First-principles data

Bi2Sb3GaTe9 (space group Cm, no. 8), 2D sheet, 1-layer by PBEsol+D3 (remark: doubtful) → electron affinity 4.5 eV
RhPd4Ni4 (space group I4/mmm, no. 139) by DFT-r2SCAN → length of lattice vector a 8.007 Å, c lattice constant 3.672 Å, volumetric mass density 10.77 g/cm3, average nearest-neighbor distance ⟨d_NN⟩ 2.599 Å, shortest interatomic distance 2.598 Å
Ti3ZnAl2 (space group P4/mmm, no. 123) by DFT-PBEsol → elastic tensor component C33 165.1 GPa, elastic tensor component C44 114.6 GPa, polycrystalline Poisson's ratio ν (Hill average) 0.281, polycrystalline longitudinal sound velocity 6.569 km s⁻¹, isotropic aggregate V_S 3.624 km s⁻¹, elastic Debye temperature θ_D 482.8 K
BaAu2ZnIn (100) surface (space group I-4m2, no. 119), slab thickness = 9.0 Å by DFT-PBEsol → DOS within ~0.2 eV of E_F 0.482 states/eV per atom
YSc2CuAl3Ge2 (010) surface (space group Amm2, no. 38), slab thickness = 11.8 Å by DFT-r2SCAN → DOS within ~0.2 eV of E_F 0.444 states/eV per atom
Pt5CdSi (space group P4/mmm, no. 123) by PET-OMat-S (machine-learned potential) → atomic volume 16 Å3/atom
ScAl2Si2 (0001) surface (space group P-3m1, no. 164), slab thickness = 6.2 Å by DFT (LDA) → DOS within ~0.2 eV of E_F 0.534 states/eV per atom
rhombohedral LaAlO3, Pb incorporated on the La sublattice (Pb_La), 1 of 8 replaced by HLE17 → total magnetization of the cell 0.999 Bohr magnetons, largest on-site spin moment 0.184 Bohr magnetons